Calculations on gaseous InMe2(SiCl3) (name: dimethyl(trichlorosilyl)indium) with binary-encounter-Bethe (BEB) theory on G0W0 levels//ωB97X-D3(BJ) (remark: this method missed its lab check) yield a peak electron-impact total ionization cross section (TICS) of 24.3 Å². With binary-encounter-Bethe (BEB) theory on G0W0 levels//ωB97X-D3(BJ), we obtain for gaseous Au(CNMe) (name: (methyl isocyanide)gold) (remark: not checked against measurements) a peak electron-impact total ionization cross section (TICS) of 14.4 Å² and an electron energy at the peak of the ionisation cross section of 72 eV. Calculations on gaseous MoMeF3 (name: trifluoro(methyl)molybdenum) with binary-encounter-Bethe (BEB) theory on G0W0 levels//ωB97X-D3(BJ) (remark: not checked against measurements) yield a peak electron-impact total ionization cross section (TICS) of 11.4 Å² and an electron energy at the peak of the ionisation cross section of 96 eV. Calculations on gaseous CMe2 (name: dimethylcarbon) with binary-encounter-Bethe (BEB) theory on Hartree-Fock orbitals with an ωB97M-V threshold (remark: this method missed its lab check; a ground state's spin is unsure) yield a peak electron-impact total ionization cross section (TICS) of 8.12 Å². With binary-encounter-Bethe (BEB) theory on G0W0 levels//ωB97X-D3(BJ), we obtain for gaseous BH2(NH2) (name: aminoborane) (remark: this method missed its lab check) a peak electron-impact total ionization cross section (TICS) of 5.37 Å². Calculations on gaseous SiMe(OSiH3) (name: methyl(siloxo)silicon) with binary-encounter-Bethe (BEB) theory on Hartree-Fock orbitals with an ωB97M-V threshold (remark: this method missed its lab check) yield a peak electron-impact total ionization cross section (TICS) of 11.5 Å². With binary-encounter-Bethe (BEB) theory on G0W0 levels//ωB97X-D3(BJ), we obtain for gaseous ZnEt2(NHMe2) (name: (dimethylamine)diethylzinc) (remark: this method missed its lab check) a peak electron-impact total ionization cross section (TICS) of 24.4 Å². With binary-encounter-Bethe (BEB) theory on G0W0 levels//ωB97X-D3(BJ), we obtain for gaseous CCl3Br (name: bromotrichloromethane) (remark: this method missed its lab check) a peak electron-impact total ionization cross section (TICS) of 15.9 Å². Calculations on gaseous B(O)Me (name: methyloxoboron) with binary-encounter-Bethe (BEB) theory on Hartree-Fock orbitals with an ωB97M-V threshold (remark: this method missed its lab check) yield a peak electron-impact total ionization cross section (TICS) of 5.67 Å². With binary-encounter-Bethe (BEB) theory on Hartree-Fock orbitals with an ωB97M-V threshold, we obtain for gaseous MgF(OH) (name: fluoro(hydroxo)magnesium) (remark: this method missed its lab check) a peak electron-impact total ionization cross section (TICS) of 5.27 Å². Calculations on gaseous Fe(CO)2(NO) (name: dicarbonyl(nitrosyl)iron) with binary-encounter-Bethe (BEB) theory on G0W0 levels//ωB97X-D3(BJ) (remark: not checked against measurements; spin-contaminated) yield a peak electron-impact total ionization cross section (TICS) of 13.4 Å² and an electron energy at the peak of the ionisation cross section of 98 eV. Calculations on gaseous Sb(vinyl) (name: vinylantimony) with binary-encounter-Bethe (BEB) theory on G0W0 levels//ωB97X-D3(BJ) (remark: this method missed its lab check) yield a peak electron-impact total ionization cross section (TICS) of 10.5 Å². With binary-encounter-Bethe (BEB) theory on Hartree-Fock orbitals with an ωB97M-V threshold, we obtain for gaseous SeMe (name: methylselenium) (remark: this method missed its lab check) a peak electron-impact total ionization cross section (TICS) of 7.28 Å². Calculations on gaseous HCOOMe (name: methyl formate) with binary-encounter-Bethe (BEB) theory on G0W0 levels//ωB97X-D3(BJ) (remark: this method missed its lab check) yield a peak electron-impact total ionization cross section (TICS) of 8.03 Å². Calculations on gaseous SiPh(OMe)2 (name: dimethoxo(phenyl)silicon) with binary-encounter-Bethe (BEB) theory on Hartree-Fock orbitals with an ωB97M-V threshold (remark: this method missed its lab check) yield a peak electron-impact total ionization cross section (TICS) of 23.5 Å². Calculations on gaseous Ir(OH) (name: hydroxoiridium) with binary-encounter-Bethe (BEB) theory on G0W0 levels//ωB97X-D3(BJ) (remark: not checked against measurements) yield a peak electron-impact total ionization cross section (TICS) of 9.65 Å² and an electron energy at the peak of the ionisation cross section of 72 eV. Calculations on gaseous PO2 (name: phosphorus dioxide) with binary-encounter-Bethe (BEB) theory on G0W0 levels//ωB97X-D3(BJ) (remark: this method missed its lab check) yield a peak electron-impact total ionization cross section (TICS) of 5.64 Å². With binary-encounter-Bethe (BEB) theory on Hartree-Fock orbitals with an ωB97M-V threshold, we obtain for gaseous Sb(OMe)2 (name: dimethoxoantimony) (remark: this method missed its lab check) a peak electron-impact total ionization cross section (TICS) of 12.5 Å². With binary-encounter-Bethe (BEB) theory on G0W0 levels//ωB97X-D3(BJ), we obtain for gaseous Mg(OH)(hfac) (name: (hexafluoroacetylacetonato)(hydroxo)magnesium) (remark: this method missed its lab check) a peak electron-impact total ionization cross section (TICS) of 21.9 Å². Calculations on gaseous InCl2(OMe) (name: dichloro(methoxo)indium) with binary-encounter-Bethe (BEB) theory on G0W0 levels//ωB97X-D3(BJ) (remark: this method missed its lab check) yield a peak electron-impact total ionization cross section (TICS) of 15.3 Å². Calculations on gaseous InH(NH2) (name: amidohydridoindium) with binary-encounter-Bethe (BEB) theory on Hartree-Fock orbitals with an ωB97M-V threshold (remark: this method missed its lab check) yield a peak electron-impact total ionization cross section (TICS) of 7.33 Å². With binary-encounter-Bethe (BEB) theory on Hartree-Fock orbitals with an ωB97M-V threshold, we obtain for gaseous ClF3 (name: chlorine trifluoride) (remark: this method missed its lab check) a peak electron-impact total ionization cross section (TICS) of 5.62 Å². Calculations on gaseous SnH(NH2) (name: amidohydridotin) with binary-encounter-Bethe (BEB) theory on G0W0 levels//ωB97X-D3(BJ) (remark: this method missed its lab check) yield a peak electron-impact total ionization cross section (TICS) of 8.02 Å². With binary-encounter-Bethe (BEB) theory on G0W0 levels//ωB97X-D3(BJ), we obtain for gaseous SiH (name: silylidyne radical) (remark: this method missed its lab check) a peak electron-impact total ionization cross section (TICS) of 4.90 Å². With binary-encounter-Bethe (BEB) theory on Hartree-Fock orbitals with an ωB97M-V threshold, we obtain for gaseous Si(vinyl)2 (name: divinylsilicon) (remark: this method missed its lab check) a peak electron-impact total ionization cross section (TICS) of 13.5 Å². Calculations on gaseous Ca(OH) (name: hydroxocalcium) with binary-encounter-Bethe (BEB) theory on G0W0 levels//ωB97X-D3(BJ) (remark: this method missed its lab check) yield a peak electron-impact total ionization cross section (TICS) of 6.97 Å². Calculations on gaseous Zr(tBu)(OMe)3 (name: (tert-butyl)trimethoxozirconium) with binary-encounter-Bethe (BEB) theory on Hartree-Fock orbitals with an ωB97M-V threshold (remark: not checked against measurements) yield a peak electron-impact total ionization cross section (TICS) of 27.9 Å² and an electron energy at the peak of the ionisation cross section of 80 eV. Calculations on gaseous TeCl(OiPr) (name: chloro(isopropoxo)tellurium) with binary-encounter-Bethe (BEB) theory on G0W0 levels//ωB97X-D3(BJ) (remark: this method missed its lab check) yield a peak electron-impact total ionization cross section (TICS) of 19.0 Å². With binary-encounter-Bethe (BEB) theory on G0W0 levels//ωB97X-D3(BJ), we obtain for gaseous AlF(OH) (name: fluoro(hydroxo)aluminium) (remark: this method missed its lab check) a peak electron-impact total ionization cross section (TICS) of 5.93 Å². Calculations on gaseous TeH(NMe2) (name: (dimethylamido)hydridotellurium) with binary-encounter-Bethe (BEB) theory on G0W0 levels//ωB97X-D3(BJ) (remark: this method missed its lab check) yield a peak electron-impact total ionization cross section (TICS) of 14.5 Å². Calculations on gaseous AlH(NHMe) (name: hydrido(methylamido)aluminium) with binary-encounter-Bethe (BEB) theory on Hartree-Fock orbitals with an ωB97M-V threshold (remark: this method missed its lab check) yield a peak electron-impact total ionization cross section (TICS) of 9.03 Å². With binary-encounter-Bethe (BEB) theory on Hartree-Fock orbitals with an ωB97M-V threshold, we obtain for gaseous AlMe3(py) (name: trimethyl(pyridine)aluminium) (remark: this method missed its lab check) a peak electron-impact total ionization cross section (TICS) of 24.0 Å².